DFT results

Ba3In3Sn (space group C2/m) | DFT-r2SCAN | (ρλ)_max (worst transport axis): 145 ×10⁻¹⁶ Ω m²
GaTa2Hf (space group Cmcm) | DFT-r2SCAN | magnitude of the Ga quadrupole coupling constant: 14.5 MHz | max. NQR freq. (Ga): 7.92 MHz
RhIr3Ge4 (space group Pm) | DFT-r2SCAN | 4p orbital population per Ge atom (occupied states): 2.6 | germanium 4p band centre (filled states only, Fermi level at zero): -4.11 eV
Sn2S3O12 (space group P-1) | DFT-r2SCAN | first-neighbor distance r(S–O): 1.43 angstrom | first-neighbor distance r(Sn–O): 2.03 angstrom
ThRb2TeO6 (space group Fm-3m) | DFT-r2SCAN | distance to the convex hull: 0.0 meV per atom | cohesive energy per atom: 5.02 eV/atom | D_calc: 6.77 g/cc | ΔHf (incl. SOC): -2.338 eV/atom
TiSc5C4 (space group C2/m) | DFT-r2SCAN | 3d orbital population per Sc atom (occupied states): 1.7 | 3d orbital population per Ti atom (occupied states): 2.6 | 2p orbital population per C atom (occupied states): 3.5 | carbon 2p band centre (filled states only, Fermi level at zero): -2.14 eV
NiMnBaAs2 (space group I-4m2) | DFT-r2SCAN | first-neighbor distance r(Mn–As): 2.43 angstrom | first-neighbor distance r(Ni–As): 2.43 angstrom | first-neighbor distance r(Ba–As): 3.45 angstrom
Fr2ReCl6 (space group Fm-3m) | r2SCAN+rVV10 shifted to the HSE06 gap | static refractive index n(0): 1.84 | ε_inf: 3.39 | optical constant n at 589 nm: 1.89 | Vd: 24 | photon energy hν at the 1 per micron onset of direct absorption: 3.23 eV | calculated energy difference ΔE (absorption onset minus band gap): 0.21 eV
ZnMg2 (space group P-62m) | DFT-r2SCAN | elastic tensor component C11: 105 GPa | elastic tensor component C12: 25.4 GPa | elastic tensor component C13: 32.0 GPa | elastic tensor component C33: 71.5 GPa | elastic tensor component C44: 30.9 GPa
V4Ge2CN (space group P-3m1) | DFT-r2SCAN | (ρλ)_max (worst transport axis): 26.2 ×10⁻¹⁶ Ω m²
ZrK2TeSe2 (space group Cmcm) | r2SCAN+rVV10 | formation energy from the elements: -1.46 eV/atom
AuCu I | DFT-r2SCAN | ħω_p: 8.73 eV | Fermi-surface rms average of vF: 12.3 ×10⁵ m/s | product of electrical resistivity ρ and carrier mean free path λ: 8.02 ×10⁻¹⁶ Ω m² | plasma frequency along the direction where it is lowest: 8.54 eV | highest plasma frequency ωp in any direction: 8.83 eV | ρ0λ along the best axis: 7.68 ×10⁻¹⁶ Ω m²
TbSm2Cs3Se6 (space group C2/m) | r2SCAN+rVV10 (remark: 4f levels left out) | distance to the convex hull: 2 meV per atom | D_calc: 5.62 g/cc
GaZn2Rh4Ge (space group P4/mmm) | DFT-r2SCAN | Rh-site Vzz: 1.24 ×10²¹ V/m² | asymmetry parameter η of the Rh EFG tensor: 0.82 | Ga-site Vzz: -0.23 ×10²¹ V/m² | asymmetry parameter η of the Ga EFG tensor: 0.00 | magnitude of the Ga quadrupole coupling constant: 0.953 MHz | max. NQR freq. (Ga): 0.477 MHz
TiPtGa2 (space group P4/mmm) | DFT-r2SCAN | volume-normalized absorption cross section of a small nanosphere in water (400–700 nm): 15 μm²/μm³ | volume-normalized absorption cross section of a small nanosphere in water (700–1350 nm): 4.9 μm²/μm³
TaV2Ga2 (space group C2/m) | DFT-r2SCAN | formation energy from the elements: -0.21 eV/atom
V3Ta2Si (space group P63/mmc) | DFT-r2SCAN | cell volume per atom: 14.6 Å3/atom
LiGdW2O8 (space group P-1) | DFT-r2SCAN | onset of opposite-spin states below the top of the valence band: 0.03 eV | onset of opposite-spin states above the bottom of the conduction band: 0.01 eV
Ga2BaGeSe6 (space group P1) | GW (G0W0 from r2SCAN) | calculated direct gap Eg^dir: 3.25 eV | QP renormalization factor Z_VBM: 0.77 | Z factor at the conduction band edge: 0.79 | calculated band gap with SOC: 3.11 eV | calculated min. direct gap (incl. SOC): 3.18 eV [observed: Ga2BaGeSe6 (R3): band gap 2.81 eV; Ga2BaGeSe6 (trigonal, R3): band gap 2.22 eV]
WMnLaSrO6 (space group I-4) | r2SCAN+U | magnitude of the La quadrupole coupling constant: 127 MHz | max. NQR freq. (La): 27.2 MHz | Mn-site Vzz: -0.99 ×10²¹ V/m² | asymmetry parameter η of the Mn EFG tensor: 0.00 | magnitude of the Mn quadrupole coupling constant: 7.89 MHz | max. NQR freq. (Mn): 2.37 MHz
La2GeO7C (space group P-1) | DFT-r2SCAN | bulk modulus K: 98 GPa
MnCuNa2Cl6 (space group P1) | r2SCAN+U | formation energy from the elements: -1.51 eV/atom
Pd6B (space group C2/c) | DFT-r2SCAN | palladium 4d density of states at the Fermi energy per eV per palladium atom: 0.55 | boron 2p density of states at the Fermi energy per eV per boron atom: 0.076
CdK2CsH5 (space group I4/mcm) | r2SCAN shifted to the HSE06 gap | photon energy hν at the 1 per micron onset of direct absorption: 3.98 eV | calculated energy difference ΔE (absorption onset minus band gap): 0.13 eV | photon energy hν at the 10 per micron onset of direct absorption: 5.00 eV | direct absorption coefficient at 589 nm: 0.00 per μm | ideal solar conversion efficiency of a 0.5 micron thick PV cell without phonon-assisted absorption: 0.0 %
Mo3TaTi2 (space group Cmmm) | DFT-r2SCAN | free-carrier plasma energy without interband screening: 7.08 eV | minimum unscreened plasma energy over polarizations: 6.63 eV | lowest plasmon excitation energy: 10.90 eV | plasmonic figure of merit −ε′/ε″ at 633 nm: 0.12 | opaque-surface solar absorptance α_sol: 32 % | T_vis of a 10 nm film: 25 %
Ga4ZnRh5 (space group P4/mmm) | DFT-r2SCAN | rhodium 4d density of states at the Fermi energy per eV per rhodium atom: 0.23 | zinc 3d density of states at the Fermi energy per eV per zinc atom: 0.008 | gallium 4s density of states at the Fermi energy per eV per gallium atom: 0.038 | gallium 4p density of states at the Fermi energy per eV per gallium atom: 0.088
Y2ScPt2 (space group P4/mbm) | DFT-r2SCAN | Y-site Vzz: -5.40 ×10²¹ V/m² | asymmetry parameter η of the Y EFG tensor: 0.93 | Sc-site Vzz: 3.72 ×10²¹ V/m² | asymmetry parameter η of the Sc EFG tensor: 0.00 | magnitude of the Sc quadrupole coupling constant: 19.8 MHz | max. NQR freq. (Sc): 4.24 MHz
La2MgZn4Ga3 (space group P-4m2) | DFT-r2SCAN | lanthanum 5d density of states at the Fermi energy per eV per lanthanum atom: 0.73 | lanthanum 4f density of states at the Fermi energy per eV per lanthanum atom: 0.079 | zinc 3d density of states at the Fermi energy per eV per zinc atom: 0.011 | gallium 4s density of states at the Fermi energy per eV per gallium atom: 0.019 | gallium 4p density of states at the Fermi energy per eV per gallium atom: 0.30
PbAgPr (space group P63mc) | DFT-r2SCAN | interband part of Im ε(ω) at a photon energy of 0.5 eV: 4.3 | interband part of Im ε(ω) at a photon energy of 0.75 eV: 17 | interband part of Im ε(ω) at a photon energy of 1 eV: 23 | interband part of Im ε(ω) at a photon energy of 1.25 eV: 19 | interband part of Im ε(ω) at a photon energy of 1.5 eV: 23 | interband part of Im ε(ω) at a photon energy of 2 eV: 26
Zn2BaGe2 (space group P4/nmm) | DFT-r2SCAN | R at λ = 450 nm: 55 % | R at λ = 550 nm: 51 % | R at λ = 633 nm: 46 % | R at λ = 650 nm: 45 %
InZrY2 (space group P4/mmm) | DFT-r2SCAN | In-site Vzz: -2.37 ×10²¹ V/m² | asymmetry parameter η of the In EFG tensor: 0.00 | magnitude of the In quadrupole coupling constant: 44.2 MHz | max. NQR freq. (In): 7.36 MHz
PtSc4Ge3 (space group Pmm2) | DFT-r2SCAN | first-neighbor distance r(Ge–Ge): 2.61 angstrom | first-neighbor distance r(Pt–Ge): 2.65 angstrom | first-neighbor distance r(Sc–Pt): 2.72 angstrom | first-neighbor distance r(Sc–Ge): 2.77 angstrom